| crystal | symmetry | case | theory | remark | result |
|---|---|---|---|---|---|
| clean GaAs(110) slab | - | O atom (bonded to O, and to As of the surface) of intact adsorbed O2, adsorbed at a surface density of 0.74 × 10¹⁴ per cm² | r2SCAN on r2SCAN+rVV10 geometries | a bond of the surface opens; less sure, as electrons probably drifted into a level that the hole pulls down | final-state Bader charge of O, including the core-hole charge -0.40 e; adsorbate Bader electron gain in the core-hole state (overstates charge transfer) 0.69 |
| monoclinic ZrO₂ | - | Ge–Ge defect pair (Ge_Zr–Ge_Zr), charge -1, spin 1/2, about C1 symmetry, nucleus: O with 1 Ge at 1.84 Å and 2 Zr at 2.07 to 2.15 Å, 1.84 Å from the atom with the most spin | DFT-HSE06 | this charge is never the stable one | a_iso(¹⁷O) -50.6 MHz; ¹⁷O dipolar hyperfine coupling T (A∥ = a_iso + 2T) -13.8 MHz; ¹⁷O quadrupole coupling constant -3.81 MHz; nuclear quadrupole coupling asymmetry η 0.36; ∫(ρ↑ − ρ↓) dV over the atom's Voronoi cell 0.080 electrons; atomic s spin population ρ_s (PAW sphere) 0.006 electrons |
| gaseous Mo(NH3) | - | name: amminemolybdenum | CCSD(T)//ωB97X-D3(BJ) | not checked against measurements; a ground state's spin is unsure | adiabatic EA (anion relaxes to weakly associated fragments) 0.65 eV |
| cubic TiN | Fm-3m | vacancy-mediated migration of Ga, substituting for N, as a complex with a vacant N site | DFT-r2SCAN | not checked against measurements | E_b(solute–vacancy), with E_b > 0 for attraction 0.12 eV |
| gas-phase ion-pair formation e⁻ + SiF3(hmds) → SiF2(hmds)⁺ (rearranged) + F⁻ + e⁻ | - | hmds: bis(trimethylsilyl)amido | B2GP-PLYP-D3(BJ)//ωB97X-D3(BJ) | not checked against measurements | thermochemical threshold at 0 K 8.98 eV |
| gaseous Ga(OH) | - | name: hydroxogallium | binary-encounter-Bethe (BEB) theory on G0W0 levels//ωB97X-D3(BJ) | not checked against measurements | total cross section for ionization by electron impact at 70 eV 5.43 Å²; total cross section for ionization by electron impact at 100 eV 5.42 Å²; total cross section for ionization by electron impact at 200 eV 4.63 Å²; total cross section for ionization by electron impact at 500 eV 3.02 Å²; total cross section for ionization by electron impact at 1000 eV 1.95 Å² |
| bare ruthenium (0001) substrate | - | band of the W-Cl stretch of Cl bonded to W (one mode per cell) at the reacting site after the step WCl4* → WCl3* + Cl* (earlier: WCl5 dissociates at its bond to Cl), lateral cell size 1.0 nm² | DFT-PBEsol | such values missed their lab check in r2SCAN+rVV10; the product may have lower forms | ν̃_harm 353 1/cm |
| ZnTe | F-43m | interstitial Au | DFT-HSE06 | a lower state may be missing; this method missed its lab check | highest stable charge state 1 e; lowest charge state that is stable -1 e |
| Cl_ad on the Si-terminated CoSi₂(111) slab already bearing 3.6 N(CH₃)₂ adsorbates per nm² | - | simulation cell of 1.12 nm² in the surface plane | rev-vdW-DF2 | this method missed its lab check on clean surfaces | adsorption energy E_ads (negative = bound) -3.29 eV; coverage-induced change in adsorption energy from the clean surface (positive if weaker) -0.07 eV |
| α-Al₂O₃ | R-3c | substitutional Re on the Al site (Re_Al), charge -1, spin 1/2, about C1 symmetry, nucleus: O with 3 Al at 1.81 to 2.01 Å and 1 Re at 2.08 Å, 2.08 Å from the atom with the most spin | DFT-HSE06 | - | principal component of A(¹⁷O) with the smallest absolute value 0.45 MHz; intermediate-magnitude principal value of the ¹⁷O hyperfine tensor -1.12 MHz; largest-magnitude principal value of the ¹⁷O hyperfine tensor -19.3 MHz; core spin-polarisation contribution to A_iso(¹⁷O) 3.45 MHz |
| fluorine substituting for oxygen in amorphous indium gallium zinc oxide (In:Ga:Zn = 1:3:6) | - | on a host O site, original nearest neighbours Ga (1.82 Å), Ga (1.90 Å) and Zn (2.02 Å) | DFT-r2SCAN | a learned potential made the glass; not checked against measurements; one site in one model | Fermi level, counted upwards from the conduction band minimum, at which the ion takes two electrons and parts into a neutral O vacancy and a distant ion (charge +1) 0.15 eV |
| R3m γ-InSe with 3.12% Cl_Se (Cl concentration 5.3×10²⁰ cm⁻³) | - | bulk layered host, neutral dopant superlattice, site next to 3 In on the +z side of its layer, pristine r2SCAN+rVV10 lattice constants, without spin-orbit coupling | r2SCAN on r2SCAN+rVV10 geometries | the same calculation in HSE06 missed its lab check; the sampled k-points may miss some valleys | increase in the absorption threshold energy on adding the same number of electrons to the undoped host in jellium 0.875 eV; m*_e,opt of the undoped host at matched carrier density with jellium compensation 0.344 m₀; unscreened Drude plasma energy with the dopants replaced by jellium at the same free-electron density 1.46 eV |
| van der Waals heterobilayer of MgCl₂ on PtSe₂, antiparallel, with an interlayer shift halfway between AbC AcB and AbC BaC stacking | - | anion positions in capital letters, lowest plane first, strained to remove the lattice mismatch | optB86b-vdW | not checked against measurements | Δφ (electrostatic potential in vacuum, above minus below) 172.5 mV |
| amorphous oxide with a metal composition of In:Ga:Zn = 5:1:6 | - | Zn atom (bonded to 4 O; 3.37 Å from the defect) at an O vacancy holding one H (charge +1; as H on metal; the missing O was bonded to 3 In and 1 Ga; nearest metals Ga at 1.7 Å, In at 2.4 Å, In at 2.4 Å, In at 2.8 Å and Zn at 3.5 Å) | DFT-r2SCAN | such values missed their lab check; a learned potential made the glass | ⁶⁷Zn NMR quadrupolar coupling parameter C_Q 18.2 MHz; asymmetry parameter of the nuclear quadrupole interaction 0.28 |
| h-BN-like Zn₀.₆₇Mg₀.₃₃O with 4.17% Sn and 4.17% compensating vacancies on the cation sublattice, constrained to be planar | - | no applied stress, one SQS realization with cell contents Zn₂₈Mg₁₆Sn₂O₄₈ | r2SCAN+rVV10 | - | effective coordination number of oxygen 4.4; average first-shell bond length of O 2.028 angstrom |
| Cl⁻ + WCl₄·THF channel in gas-phase DEA to the adduct WCl₅·THF | - | thf: tetrahydrofuran | B2GP-PLYP-D3(BJ)//ωB97X-D3(BJ) | not checked against measurements | thermochemical threshold at 0 K -0.59 eV |